First-principles data

1. tetragonal ordered GaAs₀.₅Sb₀.₅ [P-4m2, no. 115]: r²SCAN (remark: without LO-TO splitting) highest-frequency Γ mode without LO–TO splitting 258 cm⁻¹
2. Cd4HgZnS6 [P3m1]: Stillinger-Weber (force field) (remark: without LO-TO splitting) highest-frequency Γ mode without LO–TO splitting 441 cm⁻¹
3. rhombohedral CaPdCu₂ [R3m, no. 160]: PET-OMat-S (machine-learned potential) (remark: without LO-TO splitting) highest-frequency Γ mode without LO–TO splitting 225 cm⁻¹
4. YSi2 [P6/mmm], +3.6% uniaxial strain along [1-100], other dimensions held: GGA-PBEsol (remark: without LO-TO splitting) highest-frequency Γ mode without LO–TO splitting 379 cm⁻¹
5. triclinic Ga₃Sb₃Te₄Se₂ [P-1, no. 2]: GGA-PBEsol (remark: without LO-TO splitting) highest-frequency Γ mode without LO–TO splitting 144 cm⁻¹
6. orthorhombic ordered AlP₀.₂As₀.₂Sb₀.₆ [Imm2, no. 44]: r2SCAN+D3(BJ) (remark: without LO-TO splitting) highest-frequency Γ mode without LO–TO splitting 400 cm⁻¹
7. cubic AgIn₂ [Fm-3m, no. 225]: GGA-PBEsol (remark: without LO-TO splitting) highest-frequency Γ mode without LO–TO splitting 132 cm⁻¹
8. trigonal PdIn₂SnBi [P3m1, no. 156], lattice parameters set to CuIn₂SnBi values: PET-OMat-S (machine-learned potential) (remark: without LO-TO splitting) highest-frequency Γ mode without LO–TO splitting 152 cm⁻¹
9. tetragonal ordered KLiSe₀.₅Te₀.₅ [P4mm, no. 99], -1.2% [110] uniaxial strain: r2SCAN+D3(BJ) (remark: without LO-TO splitting) highest-frequency Γ mode without LO–TO splitting 363 cm⁻¹
10. cubic Rb₂AgAsF₆ [Fm-3m, no. 225], lattice parameters set to Rb₂NaAsF₆ values: r²SCAN (remark: without LO-TO splitting) highest-frequency Γ mode without LO–TO splitting 519 cm⁻¹
11. trigonal ordered Mg₀.₁₂₅Zn₀.₈₇₅O [P3m1, no. 156], biaxial ε∥ = -3%, (0001) plane: GGA-PBEsol (remark: without LO-TO splitting) highest-frequency Γ mode without LO–TO splitting 573 cm⁻¹
12. orthorhombic Ba₂MgSe₃ [Immm, no. 71]: GGA-PBEsol (remark: without LO-TO splitting) highest-frequency Γ mode without LO–TO splitting 202 cm⁻¹